Computed values

rev-vdW-DF2 gives Al(CH3)/Cu(111) (0.9 nm² cell) (remark: not checked against measurements) a mean formation energy per adsorbate (1.1 per nm², against Al(s), CH4(g) and H2(g)) of -0.11 eV, a mean formation energy per adsorbate (4.4 per nm², against Al(s), CH4(g) and H2(g)) of -0.16 eV, a mean formation energy per adsorbate (6.7 per nm², against Al(s), CH4(g) and H2(g)) of -0.18 eV, a mean formation energy per adsorbate (7.8 per nm², against Al(s), CH4(g) and H2(g)) of -0.14 eV, a mean formation energy per adsorbate (8.9 per nm², against Al(s), CH4(g) and H2(g)) of 0.00 eV and a mean formation energy per adsorbate (10.0 per nm², against Al(s), CH4(g) and H2(g)) of 0.08 eV.
RPBE predicts that a Si dangling bond (backed by three Si, a centre of the Pb family) near the interface of Si2N2O on Si(001) (0.8 Å into the Si from interface 1, total charge 0, reaction: Si• + HF → Si-F + H) (remark: one path at one site in one model; the released atom ends up bonded, not free; an end point may not be fully relaxed; the path dips below its start; not checked against measurements) has a forward barrier of 0.75 eV and a reaction energy (final less initial state) of -0.77 eV.
r²SCAN gives a Zn atom (bonded to 4 O; 2.49 Å from the defect) at interstitial H (charge +1; as a hydroxyl; nearest metals Zn at 2.2 Å, Zn at 2.4 Å, Ga at 2.4 Å, Zn at 2.5 Å and Zn at 2.5 Å) in amorphous InGaZnO_x (In/Ga/Zn molar ratio 1/3/2) (remark: such values missed their lab check; a learned potential made the glass) a quadrupole coupling C_Q of ⁶⁷Zn of 26.0 MHz and a field-gradient asymmetry η of 0.68.
r2SCAN+rVV10 on rev-vdW-DF2 geometries gives an ordered monolayer of the aminosilane C10H17NSi (O-H* + R-SiMe2(NMe2) → O-SiMe2R* + HNMe2, R = phenyl) on α-quartz SiO2(0001) with 9.7 geminal silanols per nm² (remark: this kind of calculation missed its lab check; at one density or more, includes a rearrangement of the surface) a packing density with the lowest energy per molecule (out of 1.95, 2.44 and 3.25) of 1.95 molecules/nm².
PBE0-D3(BJ) on r2SCAN+rVV10 geometries gives the reaction Si-H + H2O → Si-OH + H2 of one molecule with one Si-H bond in a-Si:H with C_H = 10 at.% (simulation cell: H12Si108) (at one 1.49 Å bond picked as typical, with the attacked Si bonded to H at 1.49, H at 1.49, Si at 2.30 and Si at 2.30 Å, and the leaving H to 1 Si) (remark: a learned potential made the glass) a calculated gap of the cell at Γ (before the molecule comes) of 2.33 eV, a calculated gap of the cell at Γ (with the molecule beside it, before it reacts) of 2.35 eV, a calculated gap of the cell at Γ (at the transition state) of 2.28 eV and a calculated gap of the cell at Γ (in the product) of 2.33 eV.
detailed balance with unit sticking on RPBE//rev-vdW-DF2 gives a CH3C(O)CHCCH2 surface species on ScSi(010) with Sc and Si in the topmost layer (axis lengths c < a < b) (remark: the same calculation in rev-vdW-DF2 missed its lab check on binding energies; the program warned about an electronic state) a log10 of the desorption rate constant in s⁻¹ (200 °C) of -7.3, a log10 of the desorption rate constant in s⁻¹ (300 °C) of -2.7 and a log10 of the desorption rate constant in s⁻¹ (400 °C) of 0.5.
r2SCAN+rVV10 gives wurtzite Al0.75Sc0.25N:Mg (18.8% of cation sites) with compensating N vacancies (6.25% of N sites) (stress-free, one quasi-random Al27Sc12Mg9N45 cell) a mean Born effective charge of N (perpendicular to c) of -2.68 e and a mean Born effective charge of N (along c) of -2.94 e.
one-shot HSE06 on r2SCAN+rVV10 orbitals and geometries gives an isolated Al2O3(100) slab of 6 cation layers built from the θ phase (C2/m) (indexed on a 11.8 × 2.9 × 5.6 Å cell, 2×1 cell, with 3 HF taken up on each face per 33 Å² cell) (remark: not checked against measurements; some molecules are loosely bound and turn easily; sensitive to the arrangement of H) a change in ionisation energy from the bare film (from the bulk band edge, mean of both faces) of 1.02 eV.
r2SCAN+rVV10 on rescaled rev-vdW-DF2 geometries predicts that Mo_Si in NiSi(111) (Ni/Si-terminated, site depth 2.5 Å) (axes b < a < c) (remark: the same calculation in rev-vdW-DF2 missed its lab check on pure metals; a whole plane shifted sideways, so it may depend on the slab's size) has a substitution energy (Mo taken from solid Mo, Si returned to solid Si) of 2.22 eV and a segregation energy (from the like site 4.9 Å deep, negative if this site is favored) of -0.58 eV.
ωB97M-V//ωB97X-D3(BJ) gives the unimolecular decomposition V(O)H2⁻ → H + V(O)H⁻ in vacuum (remark: not checked against measurements) a dissociation energy at 0 K of 3.21 eV.
vdW-DF2 gives AlMe2(OiPr) adsorbed on bare Ti(0001) (coverage 0.84 per nm², intact) (remark: at best metastable, as a reacted form is lower in r2SCAN+rVV10) a shortest bond from adsorbate O to surface Ti of 2.00 Å.
RPBE//rev-vdW-DF2 predicts that the reaction of adsorbed Ti(CH3) with adsorbed H to give adsorbed Ti and adsorbed CH4 on the Al-terminated (110) surface of Al3Ti (remark: this method puts whole depositions too far uphill) has a reaction energy (each species adsorbed separately) of -0.26 eV.
r2SCAN+rVV10//PBE0-D3(BJ) predicts that the gas-phase reaction SiH3OCH(CH3)2 → CH3C(CH3)O + SiH4 (remark: not checked against measurements) has a reaction enthalpy at 298 K of 132.6 kJ/mol.
ωB97M-V//PBE0-D3(BJ) in PySCF gives the gas-phase reaction SiMe3(OtBu) → SiMe2(OtBu) + Me a bond dissociation enthalpy at 298 K of 397.6 kJ/mol.
RPBE//rev-vdW-DF2 predicts that Si(CH3)2 adsorbed on Al-terminated θ-CuAl2(001) (remark: the same calculation in rev-vdW-DF2 missed its lab check) has a formation energy (against CH4(g), SiH4(g) and H2(g)) of 0.67 eV.
B2GP-PLYP-D3(BJ)//ωB97X-D3(BJ) predicts that the dissociation of an isolated GaBr2I molecule into GaBrI and Br⁻ upon capture of a free electron (remark: not checked against measurements) has a thermochemical threshold energy at 0 K of 0.21 eV.